First-principles data

| Formula | Symmetry | Case | Theory | Remark | Result |
|---|---|---|---|---|---|
| VGe2 | P6222 | (0001) surface | PBEsol | - | surface formation energy 1.79 J m-2 |
| Zr<sub>2</sub>Al | I4/mcm | - | RPBE | - | oxygen adsorption energy calculated with the RPBE functional -2.895 eV |
| TaNbN | P4/nmm | - | r2SCAN | - | formation energy from the elements -0.82 eV per atom |
| S12A7 | I-4 | Mg in an interstitial position | r2SCAN, against HSE06's band edges | - | donor level below the CBM 0.43 eV; energy separation between the deepest defect level and the nearest band edge 1.21 eV |
| (201) Nb<sub>4</sub>O<sub>5</sub> surface | P4<sub>2</sub>/nmc | - | the study of adsorption in BEEF-vdW (on RPBE's structures) | - | BEEF-vdW ensemble standard deviation of the CO adsorption energy 0.20 eV |
| (010) ScSbO<sub>4</sub> surface | Cmmm | - | HSE06, as a correction to r2SCAN+rVV10 | - | ionisation energy calculated with HSE06 8.76 eV; E<sub>vac</sub> − E<sub>CBM</sub> (HSE06, most stable face) 5.29 eV |
| MgNiSiO4 | Imma | - | r2SCAN+U | - | largest atomic magnetic moment 1.69 Bohr magnetons; magnetisation μ<sub>0M</sub> 0.00 T; energy advantage of parallel spin alignment over the best alternative arrangement -7 meV per magnetic atom |
| LaMg<sub>4</sub>Cu | P-62m | - | r2SCAN | - | magnetic moment per atom 0.00 μB/atom |
| KYTe2 | R-3m | - | the study of doping limits (r2SCAN+rVV10, against HSE06's band edges) | - | p-type Fermi level limit above E<sub>v</sub> -0.31 eV; n-type Fermi-level limit below E<sub>C</sub> -0.765 eV |
| (010) ZnAl<sub>2</sub>GeN<sub>4</sub> surface | Pmn2<sub>1</sub> | - | r2SCAN+rVV10 | - | surface formation energy 2.20 J m-2 |
| Co<sub>2</sub>NbSi | Fm-3m | - | r2SCAN | - | density 7.90 g/cm³; formation energy ΔE<sub>cp</sub> relative to the most competing phases 153 meV per atom; atomization energy per atom 5.50 eV per atom; density of states at the Fermi level 0.30 per eV per atom |
| (11-21) NaSrAs surface | P-62m | - | r2SCAN | may be polar | surface formation energy 0.68 J m-2 |